Computed values

Crystal	Case	Theory	Remark	Jump length across the barrier [Å]	Largest shift in position of a glass atom from before to after the hop [Å]	Em of that single hop from its higher-energy site (coarser settings) [eV]	Diffusion barrier of that individual hop from its more stable site, with coarser settings [eV]
organosilicate glass (SiCOH) with one methyl group to three Si (modelled as Si30C10O55H30)	one H2 molecule, at one cell's bottleneck, in a ring of 13 Si and 13 O atoms, centred 1.55 Å from the nearest atom of the undisturbed glass, closest contact H to H 2.10 Å	r2SCAN+rVV10	the glass is a bond-switching model	5.4	0.2	0.23	0.32
amorphous SiC:H with a hydrogen content of 42 at.% (simulation cell Si₄₀C₄₄H₆₀)	one NO molecule, at the migration bottleneck of one model cell, inside a ring containing 9 Si and 9 C, centre 1.74 Å from the nearest atom of the guest-free glass, minimum guest–host distance 1.89 Å (O–H)	r2SCAN+rVV10	the glass is a bond-switching model; the search can miss sites where the gas takes an electron or reacts; for the intact gas, which may also react with the glass; the gas is partly an ion, which semilocal DFT favours; the barrier is only a lower bound for its path; a lower path may be missing	3.6	0.9	0.23	1.41
vitreous Al₂SiO₅	one Ar atom, closest guest–host pair Ar···O at 2.46 Å, in one cell's bottleneck, bounded by a ring of 5 Al, 2 Si and 7 O and centred 1.48 Å from the nearest atom of the glass without the guest	r2SCAN+rVV10	a learned potential made the glass; bonds of the glass change	5.5	0.5	1.25	2.02
amorphous SiOCN with 11% H (modelled as Si40O40N18C10H14)	one CH4 molecule, at one cell's bottleneck, in a ring of 9 Si, 2 C, 4 N and 3 O atoms, centred 1.66 Å from the nearest atom of the undisturbed glass, closest contact H to H 1.79 Å	r2SCAN+rVV10	the glass is a bond-switching model	3.5	1.9	0.17	1.58